crystal, case, method, remark, result
the reaction Si(CH3)3(OC(CH3)(CHC(CH3)(O)))* → Si(CH3)2(OC(CH3)(CHC(CH3)(O)))* + CH3* on Co(0001), -, RPBE//rev-vdW-DF2, DFT didn't follow the whole path, "Ea,app (from the gas-phase reactant) 2.36 eV"
the reaction Cu(P(CH3)3)(Cp)* → Cu(P(CH3)3)* + (Cp)* on Al-terminated θ-CuAl2(001) precovered with 3.3 (Cp) per nm², 1.83 nm² cell, rev-vdW-DF2, "this method missed its lab check on clean surfaces' barriers; the barrier may be far too high, as the path may not begin at the reactant's lowest pose; the surface itself rearranges; the layer rearranges into a higher form than its reference, and a lower one may exist; the search may have missed a lower arrangement of the layer; any barrier to entering the layer is left out", "Ea,app (from the gas-phase reactant) -0.22 eV"
the reaction SiH3N(CH3)2* → N(CH3)2* + SiH3* on Ni/Si-terminated NiSi(111) precovered with 0.6 iPr-dad per nm², "1.54 nm² cell, iPr-dad: 1,4-diisopropyl-1,4-diazabutadiene", rev-vdW-DF2, this method missed its lab check on clean surfaces' barriers, "Ea,app (from the gas-phase reactant) -1.26 eV"
reaction SiH3CH3* → CH3* + SiH3* on Ni-terminated δ-Ni2Si(100) (axes b < a < c) precovered with 2.9 CH2CHCH2 per nm², lateral cell area: 1.05 nm², optB88-vdW//rev-vdW-DF2, "the same calculation in rev-vdW-DF2 missed its lab check on clean surfaces' barriers; the barrier may be too high, as the path starts above the reactants' lowest state; the layer rearranges into a higher form than its reference, and a lower one may exist; an earlier saddle may be higher", "Ea,app (from the gas-phase reactant) 0.04 eV"
the reaction Ir(CH2CHCH2)(CO)3* → Ir(CH2CCH2)(CO)3* + H* on Ir(211) precovered with 7.7 CO per nm², 1.82 nm² cell, rev-vdW-DF2, this method missed its lab check on clean surfaces' barriers, "Ea,app (from the gas-phase reactant) -2.58 eV; transition-state energy relative to that on the clean surface, both referenced to the gas phase 1.36 eV"
Si2Cl6* → 2 SiCl3* on Si-terminated tetragonal MoSi2(112) with 6.5 Cl/nm² preadsorbed, lateral cell area: 1.24 nm², RPBE//rev-vdW-DF2, "the surface itself rearranges; the layer rearranges into a higher form than its reference, and a lower one may exist; may include a further rebuilding of the surface; a lower path, on which other bonds change too, may exist", "Ea,app (from the gas-phase reactant) 5.90 eV"
the reaction HCOOH* → HCOO* + H* on Mo(110) precovered with 1.8 CH2CHCHCH2 per nm², 1.12 nm² cell, rev-vdW-DF2, this method missed its lab check on clean surfaces' barriers; the layer has a lower arrangement that the search missed; any barrier to entering the layer is left out, "Ea,app (from the gas-phase reactant) -1.11 eV"
CH3OH* → CH2OH* + H* step on an Ru(10-15) slab with 1.2 chd per nm² already adsorbed, "1.69 nm² cell, chd: 1,3-cyclohexadiene", rev-vdW-DF2, this method missed its lab check on clean surfaces' barriers; any barrier to entering the layer is left out, "Ea,app (from the gas-phase reactant) -0.32 eV"
reaction NiCl2* → NiCl* + Cl* on Si-terminated NiSi2(111) precovered with 8.7 Cl per nm², lateral cell area: 1.15 nm², rev-vdW-DF2, this method missed its lab check on clean surfaces' barriers; the saddle has no imaginary mode on a rigid slab; the surface itself rearranges; any barrier to entering the layer is left out, "Ea,app (from the gas-phase reactant) -0.38 eV"
elementary step SiCl4* → SiCl3* + Cl* on NbSi2(10-12) (Si termination) with N(CH3)2 pre-adsorbed at 3.3 per nm², lateral cell area: 1.53 nm², RPBE//rev-vdW-DF2, the search may have missed a lower arrangement of the layer, "Ea,app (from the gas-phase reactant) 2.08 eV; transition-state energy relative to that on the clean surface, both referenced to the gas phase 1.09 eV"
elementary step N2O* → N2* + O* on O-covered Rh(111) with 9.9 preadsorbed O atoms per nm², lateral cell area: 1.01 nm², RPBE//rev-vdW-DF2, "the barrier may be far too high, as the path may not begin at the reactant's lowest pose; the layer rearranges into a higher form than its reference, and a lower one may exist; the search may have missed a lower arrangement of the layer", "Ea,app (from the gas-phase reactant) 1.77 eV"
elementary step AlCl3* → AlCl2* + Cl* on the Al termination of Al3Ti(110) at 8.6 nm⁻² Br precoverage, lateral cell area: 1.4 nm², rev-vdW-DF2, "this method missed its lab check on clean surfaces' barriers; the layer has a lower arrangement that the search missed; the surface itself rearranges; the layer rearranges into a higher form than its reference, and a lower one may exist; may include a further rebuilding of the surface; only an estimate, as no saddle converged", "Ea,app (from the gas-phase reactant) 0.36 eV"
decomposition of surface-bound Si3H8 to surface-bound SiH3SiHSiH3 and H on Si-terminated CoSi2(111) bearing an EtCp precoverage of 3.4 per nm², lateral cell area: 1.49 nm², RPBE//rev-vdW-DF2, the layer has a lower arrangement that the search missed, "Ea,app (from the gas-phase reactant) 3.46 eV"
elementary step SiH4* → SiH3* + H* on the Si termination of TaSi2(10-12) at 17.7 nm⁻² Ta precoverage, lateral cell area: 1.53 nm², optB88-vdW//rev-vdW-DF2, the same calculation in rev-vdW-DF2 missed its lab check on clean surfaces' barriers; the layer has a lower arrangement that the search missed, "Ea,app (from the gas-phase reactant) -2.48 eV"
reaction TiBr4* → TiBr3* + Br* on Al-terminated γ-TiAl(110) precovered with 8.8 CH3 per nm², lateral cell area: 1.37 nm², RPBE//rev-vdW-DF2, "the surface itself rearranges; counts from the reactant's rearranged layer; the top may be too high, as its layer is in a higher form than the reactant's; the search may have missed a lower arrangement of the layer; may include a further rebuilding of the surface; the layer is metastable; only an estimate, as no saddle converged", "Ea,app (from the gas-phase reactant) 1.52 eV"
reaction Ni(Me-amd)2* → Ni(Me-amd)* + Me-amd* on Al/Ni-terminated NiAl(110) precovered with 7.3 CH3 per nm², "1.64 nm² cell, Me-amd: N,N'-dimethylacetamidinate", optB88-vdW//rev-vdW-DF2, the same calculation in rev-vdW-DF2 missed its lab check on clean surfaces' barriers; any barrier to entering the layer is left out, "Ea,app (from the gas-phase reactant) -0.91 eV"
surface reaction SiHCl3(ads) → SiCl3(ads) + H(ads) on Co/Si-terminated CoSi(100) initially covered with 8.5 Cl adatoms per nm², lateral cell area: 1.17 nm², RPBE//rev-vdW-DF2, "the layer rearranges into a higher form than its reference, and a lower one may exist; any barrier to entering the layer is left out", "Ea,app (from the gas-phase reactant) 3.79 eV"
the reaction TiF4* → TiF3* + F* on Si/Ti-terminated Ti5Si3(0001), -, optB88-vdW//rev-vdW-DF2, the same calculation in rev-vdW-DF2 missed its lab check; the saddle has no imaginary mode on a rigid slab; the program warned about an electronic state, "Ea,app (from the gas-phase reactant) -2.52 eV"
the reaction TiCpCl3* → TiCpCl2* + Cl* on Si-terminated C54-TiSi2(111) precovered with 5.1 I per nm², 1.36 nm² cell, optB88-vdW//rev-vdW-DF2, the same calculation in rev-vdW-DF2 missed its lab check on clean surfaces' barriers; any barrier to entering the layer is left out, "Ea,app (from the gas-phase reactant) -0.19 eV"
reaction Co(CO)4* → Co(CO)3* + CO* on Al/Co-terminated CoAl(110) precovered with 2.2 CH3CH(CH2)CH3 per nm², lateral cell area: 0.91 nm², RPBE//rev-vdW-DF2, -, "Ea,app (from the gas-phase reactant) -2.03 eV"
the reaction C2H6* → 2 CH3* on W(110), -, RPBE//rev-vdW-DF2, "only an estimate, as no saddle converged", "Ea,app (from the gas-phase reactant) 1.70 eV"
HF* decomposition into F* and H* on the Si-terminated (112) surface of the tetragonal polymorph of WSi2 precovered with 16.9 F atoms per nm², lateral cell area: 1.24 nm², RPBE//rev-vdW-DF2, the layer has a lower arrangement that the search missed; the surface itself rearranges; may include a further rebuilding of the surface, "Ea,app (from the gas-phase reactant) 1.44 eV; transition-state energy relative to that on the clean surface, both referenced to the gas phase 1.03 eV"
reaction Sc(Me-amd)Cp2* → Sc(cyclo[CCHCHCHCH])(Me-amd)(Cp)* + H* on Al/Sc-terminated Al3Sc(111) precovered with 3.4 C2H5 per nm², "2.03 nm² cell, Me-amd: N,N'-dimethylacetamidinate", RPBE//rev-vdW-DF2, -, "Ea,app (from the gas-phase reactant) 2.69 eV"